Computed values

formula & symmetry & theory & phonon energy at 50% accumulation of the 77 K electrical resistivity [meV] \\
\hline
Nb4InAlC2 & P-6m2 & r²SCAN & 21 \\
AlAu$_4$ & P2$_1$3 & r²SCAN & 5.5 \\